DFT results

compound & case & theory & remark & result \\
\hline
melt-quenched amorphous InGaZnO₄ (quench rate 3 K/ps) & Ga atom (bonded to 5 O; 3.74 Å from the defect) at interstitial H (charge -1; as H on metal; nearest metals Ga at 1.6 Å, In at 2.1 Å, Zn at 2.6 Å, Zn at 3.2 Å and Zn at 3.3 Å) & DFT (r2SCAN) & not checked against measurements; a learned potential made the glass; usually not the lowest form at this charge; includes a lasting rearrangement of the glass; without the cell's charged background, about 0.2 eV higher per unit of positive charge; with the core hole its sign may differ & ΔE_B(Ga 1s, initial state) with respect to the pristine-film Ga average -0.26 eV; Ga 1s binding energy shift in the initial-state approximation, relative to the same atom without the defect 0.12 eV \\
EtSH adsorbed on Si(111), with one H on each top Si atom & molecularly adsorbed at 0.87 per nm² & RPA+rSE@PBEsol//r2SCAN+rVV10 & not checked against measurements & E_ad (negative values indicate attraction to the surface) -0.25 eV \\
decomposition of surface-bound NBN to surface-bound BN and nitrogen adatom on Rh(111) & - & optB88-vdW//rev-vdW-DF2 & not checked against measurements & reaction energy for separately adsorbed reactants and products -0.24 eV \\
bare β-Si3N4(0001) & band of the rock of CH2 bonded to C and N (mixed with the rock of CH3 bonded to C; 3 modes per cell) at the reacting site after the step Hf(NEtMe)4 → Hf(NEtMe)3* + NEtMe*, 1.5 nm² cell & DFT (PBEsol) & not checked against measurements; the product may have lower forms & integrated IR absorption intensity per cell, polarised along the surface normal 2.4 km/mol \\